Formula & System & Theory & Remark & Result \\
\hline
SiO$_2$ film on (1$\bar{1}$00)-oriented 4H-SiC & O vacancy (charge +2; 0.3 Å into the amorphous SiO2 from the interface; nearest its centre are Si at 2.0 Å, Si at 2.7 Å and O at 2.7 Å) in a stack & PBEsol on HSE06 geometries & atoms' shifts narrowly missed their lab check; one small model of the interface & defect-induced initial-state C 1s core-level shift for one atom 3.0 Å from the defect center 1.28 eV; defect-induced initial-state O 1s core-level shift for one atom 3.1 Å from the defect center 0.85 eV; average initial-state O 1s BE shift due to the defect for 2 atoms 3.2 Å from its center 1.06 eV; defect-induced initial-state Si 2p core-level shift for one atom 3.2 Å from the defect center 1.21 eV; defect-induced initial-state O 1s core-level shift for one atom 3.4 Å from the defect center 0.86 eV; initial-state Si 2p core-level shift (CLS) in binding energy due to the defect for a single atom at 3.4 Å from its centre (lower in value of 2 inequivalent sites there) 0.87 eV \\
cyclo[CH$_2$CH$_2$CH$_2$CH$_2$CH$_2$] on Mo/Si-terminated (110)-oriented tetragonal MoSi$_2$ & - & detailed balance with unit sticking on rev-vdW-DF2 & this method missed its lab check on binding energies & log10 of the desorption rate constant in s⁻¹ at 200 °C 9.8; log10 of the desorption rate constant in s⁻¹ at 300 °C 10.8; log10 of the desorption rate constant in s⁻¹ at 400 °C 11.5 \\
Si monovacancy near the interface between Si$_4$O$_5$N$_2$ and Si(001) & 1.0 Å into the Si from interface 1, at a site bonded to 1 O + 3 Si & TASK & one site in one model; one charge is only metastable; a nearby site is lower; a lower state of another sort isn't counted; not converged with the cell's size; the same calculation in HSE06 missed its lab check & thermodynamic charge-state transition energy (-1/-2) from the top of the silicon valence band 1.24 eV \\
parallel bilayer of Bi2Se3 in AbCaB BcAbC stacking & stacking notation starts at the bottom, capitals mark anions & LDA & not checked against measurements & energy relative to AbCaB CaBcA stacking 148.25 meV per unit cell; van der Waals gap (distance between facing atomic planes) 3.435 Å \\